First-principles data

ordered InTe0.375Se0.375S0.25 [P3m1, no. 156] by PET-OMat-S+D3(BJ) (machine-learned potential) (remark: without LO-TO splitting) -> highest optical phonon frequency at Γ 238 cm^-1